Computed values

crystal, space group, method, theoretical electronic band gap [eV]
Cu₆PtPd₂, #12, r²SCAN, 0.00
NaGaO2, Pbca, r²SCAN, 3.52
CdTlBr₃, #62, HSE, 3.58
IrRuFeNb, #47, HSE, 0.00
TaSrCsS₄, #11, HSE, 3.51
RuLa₄Te₃, #13, r2SCAN+rVV10, 0.00
Li2YNpF8, I-4, HSE, 4.06
MnRb₂HCl₆, #139, HSE, 2.43
InCd₂NaTe₄, #121, r2SCAN+rVV10, 1.38
IrAsTe, #14, r²SCAN, 0.32
SrH₂Cl₂, #12, r2SCAN+rVV10, 6.50
C₂₆H₃₈N₆S₂, #2, HSE, 4.55